{"formula": "tetragonal VNiAl2", "sg": "P4/mmm", "xc": "r²SCAN", "absorption cross section per particle volume (C_abs/V) for a small sphere immersed in water, 400 to 700 nm [μm²/μm³]": 13, "absorption cross section per particle volume (C_abs/V) for a small sphere immersed in water, 700 to 1350 nm [μm²/μm³]": 3.3}
{"formula": "orthorhombic Ca3ZnGa", "sg": "Cmcm", "xc": "r²SCAN", "formation energy per atom [eV per atom]": -0.32}
{"formula": "CuZrTiSe4", "sg": "Imma", "xc": "r²SCAN", "Bader volume averaged over Cu sites [Å³]": 15.1, "Bader volume averaged over Zr sites [Å³]": 13.6, "Bader volume averaged over Ti sites [Å³]": 10.6, "Bader volume averaged over Se sites [Å³]": 29.0}
{"formula": "orthorhombic VMn3Ir4", "sg": "Pmmm", "xc": "r²SCAN", "B0 [GPa]": 234}
{"formula": "Bi2PdF8", "sg": "C2/m", "xc": "r2SCAN+rVV10", "F 2p orbital occupancy per atom": 5.6, "F 2p-band center vs. VBM (occupied states) [eV]": -3.25}
{"formula": "LaRh2In2", "sg": "P4/nmm", "xc": "r²SCAN", "optical reflectivity R at 450 nm [%]": 56, "optical reflectivity R at 550 nm [%]": 58, "optical reflectivity R at 633 nm [%]": 57, "optical reflectivity R at 650 nm [%]": 56}
{"formula": "trigonal LaCuI", "sg": "P-3m1", "xc": "r2SCAN+rVV10", "N_5d(EF) of La in states/(eV·La atom)": 0.99, "N_4f(EF) of La in states/(eV·La atom)": 0.11, "N_3d(EF) of Cu in states/(eV·Cu atom)": 0.063, "N_5p(EF) of I in states/(eV·I atom)": 0.075}
{"formula": "cubic U6Fe16Si7C", "sg": "Fm-3m", "xc": "r²SCAN", "N_6d(EF) of U in states/(eV·U atom)": 0.43, "N_5f(EF) of U in states/(eV·U atom)": 1.23, "N_3d(EF) of Fe in states/(eV·Fe atom)": 0.76, "N_3p(EF) of Si in states/(eV·Si atom)": 0.29, "N_2p(EF) of C in states/(eV·C atom)": 0.22}